Within r²SCAN-D4//PBE0-D3(BJ), the gas-phase reaction GeMe3(OMe) → GeMe2(OMe) + Me is found to have a bond dissociation enthalpy at 298 K of 306.6 kJ/mol.
Within PBE0-D3(BJ), the gas-phase reaction SiF3(NEtMe) → SiF2(NEtMe) + F is found to have a bond dissociation enthalpy at 298 K of 650.8 kJ/mol and a reaction entropy at 298 K and 1 bar of 147 J/(mol K).
Within r²SCAN-D4//PBE0-D3(BJ), the gas-phase reaction Sn(OSiMe3)4 → Sn(OSiMe3)3 + OSiMe3 (remark: not checked against measurements) is found to have a bond dissociation enthalpy at 298 K of 372.2 kJ/mol.
the gas-phase reaction Ge(CF3)Cl3 → GeCl3 + CF3 was studied in ωB97M(2)//PBE0-D3(BJ), where its bond dissociation enthalpy at 298 K equals 291.5 kJ/mol.
Within CCSD(T)//PBE0-D3(BJ), the gas-phase reaction NiCl2(cod) → NiCl(cod) + Cl (cod: 1,5-cyclooctadiene) (remark: a ground state's spin is unsure) is found to have a bond dissociation enthalpy at 298 K of 227.8 kJ/mol.
Within r²SCAN-D4//PBE0-D3(BJ), the gas-phase reaction BF3 → BF2 + F (remark: not checked against measurements) is found to have a bond dissociation enthalpy at 298 K of 692.6 kJ/mol.
Within r²SCAN-D4//PBE0-D3(BJ), the gas-phase reaction Zn(SMe)2 → Zn(SMe) + SMe (remark: not checked against measurements) is found to have a bond dissociation enthalpy at 298 K of 309.6 kJ/mol.
the gas-phase reaction SiMe3(CH2SiMe3) → SiMe3 + CH2SiMe3 was studied in ωB97M(2)//PBE0-D3(BJ), where its bond dissociation enthalpy at 298 K equals 391.6 kJ/mol.
Within PBE0-D3(BJ), the gas-phase reaction SiF3Cl → SiF2Cl + F is found to have a bond dissociation enthalpy at 298 K of 642.5 kJ/mol and a reaction entropy at 298 K and 1 bar of 156 J/(mol K).
Within ωB97M-V//PBE0-D3(BJ), the gas-phase reaction SnH3(OEt) → SnH3 + OEt (remark: not checked against measurements) is found to have a bond dissociation enthalpy at 298 K of 315.5 kJ/mol, a Gibbs energy of reaction at 298 K and 1 bar of 265 kJ/mol, a Gibbs energy of reaction at 500 K and 1 bar of 229 kJ/mol and a Gibbs energy of reaction at 700 K and 1 bar of 194 kJ/mol.
the gas-phase reaction Ir(EtCp)(C2H4)2 → Ir(C2H4)2 + EtCp was studied in PBE0-D3(BJ) (remark: not checked against measurements), where its bond dissociation enthalpy at 298 K equals 350.4 kJ/mol and its reaction entropy at 298 K and 1 bar equals 203 J/(mol K).
Within ωB97M(2)//PBE0-D3(BJ), the gas-phase reaction GeMe3(OiPr) → GeMe2(OiPr) + Me is found to have a bond dissociation enthalpy at 298 K of 340.2 kJ/mol.
Within CCSD(T)//PBE0-D3(BJ), the gas-phase reaction Ti(OH)(OMe)3 → Ti(OMe)3 + OH (remark: not checked against measurements) is found to have a bond dissociation enthalpy at 298 K of 439.6 kJ/mol.
the gas-phase reaction Ru(tfac)3 → Ru(tfac)2 + tfac (tfac: trifluoroacetylacetonato) was studied in r²SCAN-D4//PBE0-D3(BJ) (remark: not checked against measurements), where its bond dissociation enthalpy at 298 K equals 342.1 kJ/mol.
Within ωB97M-V//PBE0-D3(BJ), the gas-phase reaction Bi(CF3)3 → Bi(CF3)2 + CF3 (remark: not checked against measurements) is found to have a bond dissociation enthalpy at 298 K of 198.8 kJ/mol, a Gibbs energy of reaction at 298 K and 1 bar of 144 kJ/mol, a Gibbs energy of reaction at 500 K and 1 bar of 104 kJ/mol and a Gibbs energy of reaction at 700 K and 1 bar of 65 kJ/mol.
the gas-phase reaction GaF3(C2H4) → GaF3 + C2H4 was studied in CCSD(T)//PBE0-D3(BJ), where its bond dissociation enthalpy at 298 K equals 65.8 kJ/mol.